Computed values

r²SCAN gives La2HfZrO7 (Cm) a static dielectric constant of 11.5. PBEsol predicts that dialuminum triselenide (Al$_{2}$Se$_{3}$) (Cc, monoclinic) (-2% isotropic strain within the (001) plane) has a static dielectric constant of 10.0. r²SCAN predicts that BaCu2S2 (I41/amd) has a static dielectric constant of 11.6. PBEsol predicts that A-type yttrium sesquioxide (P$\bar{3}$m1, trigonal) has a static dielectric constant of 19.5. Experiment gives Y2O3 (Ia-3) a static permittivity of 15 (gate dielectric).